Simulation summary

mBEEF gives VAu in Pmma a density of states within about 0.2 eV of the Fermi level of 0.902 states/eV per atom and a mean Fermi velocity of 2.957 10⁵ m/s. PET-OMat-S (machine-learned potential) gives MgHg3SeTe2S in Pm a volume of 32.0 Å³ per atom. MACE-MPA-0 (machine-learned potential) predicts that YGeS in P4/nmm has a shear modulus (Hill average) of 43.86 GPa, a Young's modulus (Hill average) of 108.2 GPa, an elastic constant C11 of 140.4 GPa, an elastic constant C12 of 51.65 GPa, an elastic constant C13 of 34.70 GPa and an elastic constant C33 of 100.0 GPa. r2SCAN predicts that Y2PdRh in P4/mmm (remark: doubtful) has a Drude plasma energy (in the basal plane) of 5.359 eV. r2SCAN predicts that CdSnGeZnO4 in Pm has a calculated band gap of 1.06 eV. WC predicts that AlAgZn in P-6m2 has a formation energy of 0.10 eV per atom. r2SCAN predicts that In2AlP2Sb in P3m1 (on the lattice of In2GaP2Sb) (remark: without LO-TO splitting) has a highest zone-center phonon frequency of 352 cm⁻¹. AM05 predicts that PtPdSn4 in P4/mmm has a density of states within about 0.2 eV of the Fermi level of 0.351 states/eV per atom. LAK predicts that GaB2P3 in P3m1 has a mean electron effective mass of 0.35 electron masses. r2SCAN gives MgHgSn2P4 in I-4 a formation energy of -0.21 eV per atom. HISS predicts that Pd2AuZn3 in P4/mmm (at 5 GPa) has a volume of 14.2 Å³ per atom. DD-r²SCANH predicts that alpha-As2Te3 in C2/m (+2% biaxial strain in the (001) plane, other dimensions held) has a calculated smallest direct gap of 0.660 eV. Experimentally, unstrained As2Te3 (monoclinic, C2/m) has a band gap of 1.0 eV (0 K). HISS predicts that ZrAgZn in P-6m2 has a volume of 17.9 Å³ per atom. r²SCAN+rVV10 gives ScCoPdIn in F-43m a net magnetic moment of 0.29 μB per atom. r2SCAN predicts that SrMg2Bi2 in I4/mmm has a median energy of the optical transitions of 2.958 eV. r2SCAN predicts that La2Y2PSbBi2 in P2/m (+1.2% biaxial strain in the (100) plane) has a longest distance from La to its first shell of neighbours of 3.276 Å and a strain normal to the (100) plane of -1.077 %.